Computed values

pristine Al(111), ordered monolayer of the phosphonic acid C6H7O3P (R-PO(OH)2 → RPO3H* + ½ H2, R = phenyl), surface density 4.84 molecules per nm², 2 in each cell by r2SCAN+rVV10 on rev-vdW-DF2 geometries (remark: not checked against measurements) → work function Φ of the uncoated substrate 4.17 eV